Calculated properties

Experiment gives undoped TiO2 (rutile, P42/mnm) a band gap of 3.05 eV (crystalline). We ran r2SCAN50 on a substitutional platinum impurity at the titanium site in rutile TiO2 (space group P4_2/mnm) (site fraction 1/8) and found that its theoretical largest spacing between adjacent energy levels near the Fermi level is 6.211 eV and its theoretical HOMO-LUMO energy gap ΔEHL is 6.211 eV.
We ran HSE06 on a substitutional sulfur impurity at the oxygen site (5-fold site) in Na2BaMgP2O8 (space group P-3) (site fraction 1/24) and found that its theoretical largest spacing between adjacent energy levels near the Fermi level is 6.002 eV and its theoretical HOMO-LUMO energy gap ΔEHL is 6.002 eV.